According to GGA-PBEsol, FeTi$_{4}$C$_{2}$N$_{3}$ in R3m, no. 160 has a ΔE$_{f}$ of -1.2 eV/atom.
According to PET-OMAD-S (machine-learned potential), Sc$_{2}$TeN in P4/mmm, no. 123 has a C$_{44}$ of 39.80 GPa, a Hill-averaged Poisson ratio of 0.255, a speed of sound (longitudinal, polycrystalline) of 6.059 km/s, a transverse sound velocity v$_{t}$ of the polycrystalline aggregate of 3.477 km/s and a Debye temperature from elastic wave velocities of 435.1 K.
At the r²SCAN level, In$_{5}$N$_{2}$P$_{2}$Sb in R3m, no. 160 (pressurized to 2 GPa) shows a cell length a of 3.930 Å, a lattice parameter c of 50.17 Å, a ρ$_{calc}$ of 5.832 g/cm3, a mean nearest-neighbour distance of 2.341 Å, a shortest bond length from In to its first coordination sphere of 2.130 Å and a distance from In to its farthest first-shell neighbor of 2.528 Å.
At the GGA-PBEsol level, Al$_{2}$Ga$_{4}$P$_{3}$As$_{3}$ in Pm, no. 6 (+1.2% uniaxial deformation along [100]) shows a hole effective mass (harmonic mean over directions) of 0.175 m₀, an energy relative to the unstrained structure of 1.128 meV per atom and a uniaxial stress (tension positive) of 1.461 GPa.
At the r²SCAN level, orthorhombic SnWO$_{4}$ shows a hole effective mass (harmonic mean over directions) of 1.829 m₀.
According to MGGAC, WTa$_{3}$B$_{3}$ in R3m, no. 160 (pressurized to 6 GPa) has a N(E) within ~0.2 eV of E$_{F}$ of 0.369 states/eV per atom.
According to GGA-PBEsol, Ag$_{3}$Ni$_{2}$Y$_{3}$ in P$\bar{6}$2m, no. 189 ((0001)-plane biaxial strain: +2%) (remark: doubtful: the average over energy may be far from the value at the Fermi level itself, and can even change the other way) has a N(E) within ~0.2 eV of E$_{F}$ of 0.736 states/eV per atom.
According to MACE-MPA-0 (machine-learned potential), Ga$_{2}$CuIr$_{2}$FeTi$_{2}$ in P$\bar{4}$m2, no. 115 ((001)-plane biaxial strain: -0.5%) has a cell volume per atom of 14 Å³/atom.
According to r²SCAN, MgSb$_{2}$ in Cmce, no. 64 (remark: doubtful) has a N(E) within ~0.4 eV of E$_{F}$ of 0.095 states/eV per atom.
According to LAK, Nb$_{3}$TiTa$_{2}$C$_{6}$ in P3m1, no. 156 has a theoretical band-gap energy of 0.0 eV.
At the rSCAN level, GaAl$_{6}$ScN$_{8}$ in P3m1, no. 156 shows a theoretical band-gap energy of 3.1 eV.
At the rev-vdW-DF2 level, Hg$_{3}$ZnP$_{8}$ in C2/m, no. 12 ((100)-plane biaxial strain: +1.5%) shows a theoretical band-gap energy of 0.0 eV.
At the TPSS level, perovskite NiLaO$_{3}$ in R$\bar{3}$c, no. 167 shows a N(E) within ~0.2 eV of E$_{F}$ of 0.324 states/eV per atom.
According to PBEsol+DMFT, HfCo4Ge6 in I-42m has a largest local d moment surviving at long times in the paramagnet of 0.090 μ_B, a highest instantaneous on-site magnetic moment of the d electrons of 1.344 μ_B and a mass enhancement m*/m of 1.192.
According to GGA-PBEsol, Ru2RhNi2Ga5 in R-3m (+1% uniaxial strain along [0001]) has a reflectivity R(λ = 589 nm) of 47.74 %, a real refractive index (589 nm) of 2.889, a k (589 nm) of 2.644, a real refractive index (193 nm) of 2.467 and a k (193 nm) of 2.490.
According to HSE, Co$_{8}$W in I4/mmm, no. 139 has a ΔE$_{f}$ of 0.0 eV/atom.